Simulation summary

the second transition state in the aqueous cleavage of the Si-C bond of Si(OSiH3)2(OH)-CH3 (a cluster model of a low-k organosilicate) by HF with H3O⁺ (3 further explicit waters, etchant at 1 mol/L, its parts already together, associative path; at this point: Si-C breaks and 2 H transfers) was studied in B3LYP-D4/C-PCM, where its Si–C distance to the leaving group equals 2.028 Å and its imag. freq. (abs. value) equals 1232 cm-1.
Within B3LYP-D4/C-PCM, the first transition state in the aqueous oxidation of the Si-C bond of Si(OSiH3)(OH)2-CH3 (a cluster model of a low-k organosilicate) by H2O2 with F⁻ (3 further explicit waters, etchant at 1 mol/L, its parts already together, multistep oxidation; at this point: Si-O forms and H transfer) is found to have a Si–C distance to the leaving group of 1.865 Å, an imag. freq. (abs. value) of 58 cm-1, a silicon–oxygen separation along the forming bond of 2.060 Å and an angle between the incoming and leaving groups at the reaction center of 84 °.
the intermediate in the aqueous cleavage of the Si-C bond of Si(OH)3-CH2F (a cluster model of a low-k film, as made or after a plasma) by OH⁻ (3 further explicit waters, etchant at 1 mol/L, associative path; at this point: adduct) was studied in B3LYP-D4/C-PCM, where its Si–C distance to the leaving group equals 1.914 Å.
Within ωB97X-D3(BJ), the formation of CH<sub>3</sub>SiH(CH<sub>3</sub>)SiHClCH<sub>3</sub> from SiH(CH<sub>3</sub>)<sub>3</sub> and SiHCl via gas-phase insertion is found to have a Si···C distance for the cleaved bond in the product of 3.53 Å, a MBO of the broken Si–C bond in the product of 0.00, a Si-Si distance (new bond in the product) of 2.33 Å, a Si-Si Mayer bond order (new bond in the product) of 0.92, a newly formed Si–C bond distance in the product of 1.86 Å and a BO_Mayer(Si–C) of the new bond in the product of 1.14.
the SiHCl(CH<sub>3</sub>)<sub>2</sub> + AlH<sub>3</sub> → SiH<sub>2</sub>ClCH<sub>3</sub> + AlH<sub>2</sub>(CH<sub>3</sub>) ligand-exchange transition state in the gas phase (along the singlet reaction coordinate) was studied in ωB97X-D3(BJ), where its Si-C distance (breaking bond) equals 2.15 Å, its bond order (Mayer) of the Si–C bond undergoing cleavage equals 0.64, its Al-H distance (breaking bond) equals 1.65 Å, its bond order (Mayer) of the Al–H bond undergoing cleavage equals 0.48, its interatomic distance R(Si-H) of the incipient bond equals 1.69 Å and its MBO(Si···H) for the bond being formed equals 0.42.
the second intermediate in the aqueous cleavage of the Si-C bond of Si(OH)3-CH2Si(OH)3 (a cluster model of SiC or SiCO) by acid hydrolysis with H3O⁺ (3 further explicit waters, etchant at 1 mol/L, dissociative path; at this point: with the bond broken and nothing in its place) was studied in B3LYP-D4/C-PCM, where its Si–C distance to the leaving group equals 6.331 Å.
Within ωB97X-D3(BJ), the protolytic elimination of CH<sub>4</sub> from Si(CH<sub>3</sub>)<sub>3</sub>(OCH<sub>3</sub>) + CH<sub>3</sub>OH to form Si(CH<sub>3</sub>)<sub>2</sub>(OCH<sub>3</sub>)<sub>2</sub> in the gas phase is found to have a first reactant's reacting Si–C bond length of 1.87 Å, a Mayer bond order of the reacting Si-C bond in the first reactant of 1.12, a q<sub>Hirshfeld</sub>(Si) in the first reactant of 0.43 e, a R_H–O (reacting bond in reactant 2) of 0.96 Å and a BO_Mayer(H–O) of the reacting bond in reactant 2 of 0.98.
Within ωB97X-D3(BJ), the transition state of the gas-phase silylation Pt(CH3)2(cod) + Si2Cl6 → Pt(SiCl3)(CH3)(cod) + SiCl3CH3 (singlet path, step 1 of 2; cod: 1,5-cyclooctadiene) is found to have a Si–C distance (bond formed in the reaction) of 3.25 Å and a MBO of the Si–C bond that forms in the reaction of 0.00.
Within ωB97X-V, the transition state of the gas-phase reaction MoOCl4 + Si(CH3)(OSiH3)3 → Mo(OSi(OSiH3)3)(CH3)Cl4 (singlet path; second reactant: a molecular model of a methyl; surface modeled: a low-k organosilicate) is found to have a Si-C distance (breaking bond) of 2.22 Å, a bond order (Mayer) of the Si–C bond undergoing cleavage of 0.39, an interatomic distance R(Mo-C) of the incipient bond of 2.31 Å, a MBO(Mo···C) for the bond being formed of 0.75, an interatomic distance R(Si-O) of the incipient bond of 2.07 Å and a MBO(Si···O) for the bond being formed of 0.36.
Within B3LYP-D4/C-PCM, the first transition state in the aqueous cleavage of the Si-C bond of Si(OH)3-CF3 (a cluster model of a low-k film, as made or after a plasma) by HF2⁻ (3 further explicit waters, etchant at 1 mol/L, associative path; at this point: Si-F forms and H transfer) is found to have a Si–C distance to the leaving group of 1.954 Å, an imag. freq. (abs. value) of 158 cm-1, a silicon–fluorine separation along the forming bond of 2.221 Å and an angle between the incoming and leaving groups at the reaction center of 175 °.
Within B3LYP-D4/C-PCM, the second transition state in the aqueous cleavage of the Si-C bond of Si(OSiH3)(OH)2-CH3 (a cluster model of a low-k organosilicate) by NH2O⁻ (3 further explicit waters, etchant at 1 mol/L, associative path; at this point: Si-C breaks and H transfer) is found to have a Si–C distance to the leaving group of 2.592 Å and an imag. freq. (abs. value) of 784 cm-1.